Simulation summary

(11-23)-oriented hexagonal ArHgXe34 surface (P-6m2) by r²SCAN+rVV10 => specific surface energy 0.07 J m-2
(130)-oriented orthorhombic AgHIF surface (Cmc21) by r²SCAN+rVV10 => specific surface energy 0.20 J m-2
(10-11)-oriented rhombohedral Ca7GeTe8F48 surface (R3m) by DFT (r2SCAN) => specific surface energy 0.23 J m-2
Sr2HfTaO6 (P21/c), (001) surface by DFT (r2SCAN) => specific surface energy 1.27 J m-2
(011)-oriented orthorhombic HfTa surface (Cmmm) by DFT (r2SCAN) => specific surface energy 1.82 J m-2
Ta4Fe2Al (P6/mmm), (11-22) surface by DFT (r2SCAN) => specific surface energy 2.66 J m-2
Sc2Fe2RuAl (C2/m), (20-1) surface by DFT (r2SCAN) => specific surface energy 1.94 J m-2
(110)-oriented orthorhombic CdZn2Sn3N6 surface (Pna21) by r²SCAN+rVV10 => specific surface energy 1.76 J m-2
AlTaMoO6 (P21/c), (120) surface by r²SCAN+rVV10 => specific surface energy 1.87 J m-2
(213)-oriented tetragonal AgMnS2 surface (I-42d) by DFT (r2SCAN) => specific surface energy 0.50 J m-2
(110)-oriented tetragonal AuGaO2 surface (P42/mmc) by DFT (r2SCAN) (remark: may be polar) => specific surface energy 1.65 J m-2
(102)-oriented tetragonal Fe3Co2B3 surface (I-42m) by DFT (r2SCAN) => specific surface energy 2.35 J m-2
(001)-oriented monoclinic Ba11Ca6MgB12N24 surface (Cm) by r²SCAN+rVV10 => specific surface energy 0.94 J m-2
(110)-oriented orthorhombic ZrFeCo surface (Imma) by DFT (r2SCAN) => specific surface energy 2.39 J m-2
(11-20)-oriented rhombohedral NaSr15Ir8Ta8O48 surface (R3) by DFT (r2SCAN) => specific surface energy 1.61 J m-2
(012)-oriented monoclinic Ca2AuAs surface (P21/m) by DFT (r2SCAN) => specific surface energy 0.67 J m-2
(230)-oriented orthorhombic CaIn2SnN4 surface (Pmn21) by r²SCAN+rVV10 => specific surface energy 1.50 J m-2
(012)-oriented monoclinic LiRh2O4 surface (P21/c) by DFT (r2SCAN) (remark: may be polar) => specific surface energy 1.36 J m-2
(211)-oriented orthorhombic Ca3Sc4O9 surface (Amm2) by DFT (r2SCAN) => specific surface energy 1.52 J m-2
(001)-oriented tetragonal SrNdAlGeO6 surface (P4/n) by DFT (r2SCAN) => specific surface energy 1.33 J m-2
Sc2Rh3Ga9 (C2/c), (100) surface by DFT (r2SCAN) => specific surface energy 1.46 J m-2
KWO3 (Pm-3m), (100) surface by r²SCAN+rVV10 => specific surface energy 1.33 J m-2
LiReN2 (P63/mmc), (0001) surface by DFT (r2SCAN) => specific surface energy 1.20 J m-2
(0001)-oriented rhombohedral HfSi2P4 surface (R-3m) by DFT (r2SCAN) => specific surface energy 0.04 J m-2
(100)-oriented cubic MgIn2Se4 surface (Fd-3m) by r²SCAN+rVV10 (remark: may be polar) => specific surface energy 0.68 J m-2
tolovkite (IrSbS) (P213), (100) slab by r²SCAN+rVV10 => specific surface energy 1.52 J m-2
Ta3C2N (P63/mmc), (10-12) surface by DFT (r2SCAN) => specific surface energy 2.61 J m-2
(100)-oriented antiperovskite Sc3InN surface by DFT (r2SCAN) => specific surface energy 1.46 J m-2
(210)-oriented tetragonal Ba3Sc2Te2O12 surface (P-4m2) by DFT (r2SCAN) (remark: may be polar) => specific surface energy 1.32 J m-2
(110)-oriented monoclinic Ag2CdSiTeSe3 surface (Cm) by DFT (r2SCAN) => specific surface energy 0.34 J m-2
(010)-oriented orthorhombic SiC surface (Pbam) by DFT (r2SCAN) => specific surface energy 2.35 J m-2 [experiment: SiC (phase not stated): mean surface energy 2.8 J/m² (ceramic)]
(001)-oriented orthorhombic SrCa2N2 surface (Ibca) by r²SCAN+U => specific surface energy 1.25 J m-2